Calculations on BaCaSiS4 (P21/m) with r2SCAN+rVV10 yield a quadrupole coupling size (Ca) of 1.81 MHz, a highest NQR line (Ca) of 0.368 MHz, a field gradient Vzz (Si) of -0.59 ×10²¹ V/m² and a field gradient's asymmetry (Si) of 0.77.